| compound | space group | functional | remark | magnetic moment per atom [μB per atom] |
|---|---|---|---|---|
| NaCoAs | P4/nmm | DFT-PBE | - | 0.18 |
| TlI (thallium(I) iodide) | R3m | r2SCAN+rVV10 | - | 0.00 |
| Fe$_3$Li$_2$Ni$_9$P$_7$ | P-6 | DFT (r2SCAN) | - | 0.00 |
| CuEuLuSe$_3$ | Cmcm | r2SCAN+rVV10 | the magnetic order is undecided | 1.17 |
| B$_4$Cr$_2$Mn | Immm | DFT (r2SCAN) | - | 0.00 |
| POCl3 | Cmc21 | rev-vdW-DF2 | - | 0.00 |
| MnMo2N3 | P63/mmc | DFT (r2SCAN) | - | 0.00 |
| F$_3$InMn | Pm-3m | r2SCAN+U | - | 0.00 |
| LaCuZnAs2 | P3m1 | r2SCAN+rVV10 | - | 0.00 |
| AlP (aluminum phosphide) | P4$_2$/mnm | hybrid DFT (HSE06) | - | 0.00 |
| HfN$_2$Sr | I4$_1$/amd | hybrid DFT (HSE06) | - | 0.00 |
| Pt$_2$ScTa$_5$ | P-4m2 | DFT-PBE | - | 0.00 |
| CsO$_6$ReSr$_2$ | P4/n | DFT (r2SCAN) | - | 0.00 |
| CsLaS2 | R-3m | HSEsol | - | 0.00 |
| B$_2$Mo$_2$W | P4/mbm | DFT (r2SCAN) | - | 0.00 |
| Ge$_4$Ir$_4$KSr | P4/mmm | DFT (r2SCAN) | - | 0.00 |